DFT results

Sc6Se2Te3S [C2] / PBEsol / V/N 21.7 A^3/atom
Cs4HgP2 (cesium mercury phosphide) [R-3m, #166], neutral Hg_P defect, 28-atom supercell / LDA (remark: doubtful) / total spin moment ms of the cell 0.000 μ_B / highest spin magnetic moment among all atomic sites 0.000 μ_B
MgZnSn2As4 (magnesium zinc tin arsenide) [I-4, #82], Pb_Sn defect (site 1 of 2), 1 in every 10 substituted / r2SCAN / ΔE_sub 0.59 eV
Ba-Ga compound Ba3Ga5 [P63/mmc, #194], Sr_Ba defect (18-fold site), 1 in every 12 substituted / PBEsol / ΔE_sub 0.25 eV
scrutinyite (plumbic oxide), (010)-oriented surface, 8.9 Å thick layer / GAM / theoretical direct band gap 0.390 eV
alpha-dirubidium telluride [Pnma, #62] / HSE12s+SOC / theoretical electronic band gap 2.33 eV [experiment: Rb2Te (phase not stated): band gap = 3.3 eV]
InGa3Se3S [Pm], sheet, 1 layer / PBEsol+D3(BJ) / electron affinity χ 4.12 eV
Pt-Ag-Cu compound PtAgCu2 [I4/mmm, #139], (100)-oriented surface, 4.0 Å thick layer / HSE03 (remark: doubtful: it includes the strain energy of another functional's geometry) / surface energy 1.25 J m⁻²
Ba2UMnO6 (barium uranium manganese oxide) [Fm-3m, #225], neutral V_Mn defect, 40-atom supercell / PBEsol / total spin moment ms of the cell 13 μ_B / highest spin magnetic moment among all atomic sites 3.079 μ_B
Nb11Mo [Cmmm], (010) surface, 20.8 Å film / PBEsol / electronic density of states near the Fermi level (within about 0.2 eV) 1.331 states/eV per atom
Mn-Co compound Mn3Co [P4/mmm, #123], (110)-oriented surface, 7.9 Å thick layer / PBEsol+DMFT / largest long-lived d-shell local moment in the paramagnetic state 3.459 μ_B / instantaneous d-shell moment (maximum over sites) 3.636 μ_B
Co-Al compound CoAl3 [P63/mmc, #194], (0001)-oriented surface, 15.0 Å thick layer / PBEsol / surface energy 1.74 J m⁻²
SrMgPd2Ga [I-4m2], Zn substituting for Ga, 1 in 5 / MS-B86bl (remark: doubtful: it includes the strain energy of another functional's geometry) / ΔE_sub 0.47 eV
In6AlP5Sb2 [R3m, #160], neutral V_Sb defect (next to 1 Al and 3 In), 42-atom supercell / Hartree-Fock / highest spin magnetic moment among all atomic sites 0.229 μ_B
Hf-Ta-Mn compound HfTa2Mn3, slab cut parallel to the (110) plane, thickness ~9 Å, Re replacing the outermost Mn atoms / PBEsol+DMFT / largest long-lived d-shell local moment in the paramagnetic state 0.306 μ_B / instantaneous d-shell moment (maximum over sites) 1.843 μ_B / quasiparticle mass renormalisation 1.145
caesium metaphosphate [Pnma, #62], neutral V_Cs defect, 40-atom host supercell, chemical potentials taken from the elemental phases / r2SCAN / energy of formation 5.90 eV
Ba5V5O14 (barium vanadium oxide) [P-3m1, #164] / PBEsol (remark: doubtful) / formation energy from the elements -2.76 eV per atom
CoNiCu4 [Cm], (010) surface, 4.9 Å film / HSE06 / theoretical electronic band gap 0.00 eV
Pd-Cu compound Pd4Cu5 [Immm, #71], neutral V_Cu defect (next to 8 Cu and 4 Pd), 27-atom supercell / r2SCAN / average displacement of first-nearest-neighbor atoms away from the defect site -0.012 Å / maximum host-atom displacement 0.119 Å
iron monoboride [Cmcm, #63], Li_Fe defect, 1 in every 12 substituted / r2SCAN / electronic density of states near the Fermi level (within about 0.4 eV) 0.441 states/eV per atom / spin polarization ratio near the Fermi energy -42.23 % / total spin moment ms of the cell 20.21 μ_B / highest spin magnetic moment among all atomic sites 2.174 μ_B
Y7Sc7Te2Se12 [R3, #146], distant pair / PBEsol / electronic density of states near the Fermi level (within about 0.4 eV) 0.561 states/eV per atom
InGa4P4As [R3m, #160] / PBEsol / formation energy from the elements -0.33 eV per atom
Mo-Rh compound MoRh4 [I4/m, #87], (110)-oriented surface, 4.3 Å thick layer / r2SCAN / work function 4.48 eV
Rb2PdBr4Cl2 [I4/mmm, #139] / PET-OMAD-S (machine-learned potential) / formation energy from the elements -1.15 eV per atom
Mg2ZnO3 [Cmc21], (110) surface, 9.8 Å film / r2SCAN / electron affinity χ 3.01 eV
Mg-Pt-Pd compound Mg2PtPd3 [Cmmm, #65] / AM05 / electronic density of states near the Fermi level (within about 0.4 eV) 0.516 states/eV per atom
LaTiSb2 [P4/nmm], neutral Ti vacancy, 32-atom cell / r2SCAN+SOC / electronic density of states near the Fermi level (within about 0.4 eV) 0.714 states/eV per atom
HfNb2IrO8 (hafnium niobium iridium oxide) [Cmmm, #65] / HSE06 / theoretical electronic band gap 0.00 eV
Ti3GaN2 (titanium gallium nitride) [P63/mmc, #194], O_N defect, 1 in every 16 substituted / r2SCAN / ΔE_sub -1.37 eV
TaNbSi, (110) film, about 9 Å thick ({112} on the underlying tetragonal axes), with W for the outermost Ta / r2SCAN / electronic density of states near the Fermi level (within about 0.2 eV) 0.705 states/eV per atom
Ta-V compound Ta7V6 [R-3m, #166], (10-11)-oriented surface, 8.6 Å thick layer / PBEsol / work function 4.14 eV
Au4AgCu2Sn5 [P3m1], neutral Ag-on-Sn antisite (site 5 of 5), 36-atom cell, from the pure elements / mBEEF (remark: doubtful: it includes the strain energy of another functional's geometry) / energy of formation 0.63 eV